DFT results

When the (11-20) surface of LiBaBi in P-6m2 (12.1 Å film) is calculated with SevenNet-0 (machine-learned potential), the surface formation energy is 0.5 J/m^2.
We ran HSE06@PBE on the (111) face of antifluorite Li₂Te in #225 (film 14.9 angstroms in thickness) and found that its E_vac − E_VBM is 4.9 eV.
We ran DFT-PBEsol on MoNi in #123 and found that its bulk elastic modulus is 262 GPa.
We ran DFT-PBE on Li₂FeNi₃O₈ in #166 (remark: doubtful) and found that its E_f is -1.3 eV atom⁻¹.
When BaSrF₄ in #123 is calculated with PBE+D3, the volume is 18 A^3/atom.
We ran DFT-PBEsol on a substitutional carbon impurity at the nitrogen site (C_N) (next to 3 Sc and 3 Y) in YSc₂In₂N₅ in #166 (doped with 6.67% carbon) and found that its unit-cell parameter a is 3.287 angstrom, its unit cell dimension c is 39.90 angstrom, its mean distance between the dopant and its 6 nearest neighbours is 2.356 angstrom and its relative change in volume per atom is 0.729 %.
We ran DFT-PBE on CoNiPtSi₆ in #44 and found that its E_f is -0.4 eV atom⁻¹.
When the (010) surface of ZrTiS4 in P21/m (5.6 Å film) is calculated with DFT-PBE, the mean distance to the closest neighbouring atom is 2.349 angstrom, the height difference between the highest and lowest nuclei in the film is 6.493 angstrom and the minimum nearest-neighbour distance is 2.214 angstrom.
We ran DFT-r2SCAN on a substitutional silicon impurity at the aluminum site (Si_Al) (next to 3 As and 1 Sb) in GaAl₄As₃Sb₂ in #8 (on 1 of 12 sublattice sites) and found that its ΔE_sub is 2.1 eV.
We ran BLYP on the (112̄0) face of MgSnAs₂ in #160 (film 6.4 angstroms in thickness) (remark: doubtful: the gap is so narrow that the bands may be crossed or inverted) and found that its theoretical band gap is 0.1 eV.
When a sheet of alpha-SnSe in Pnma (1 layer) is calculated with rev-vdW-DF2 (remark: doubtful), the cleaving energy is 0.5 J/m^2.
We ran MACE-MPA-0 (machine-learned potential) on a neutral Be vacancy (8-fold site) in Be5Zr in P6/mmm (54-atom cell, Zr-rich) and found that its energy of formation is 1.8 eV.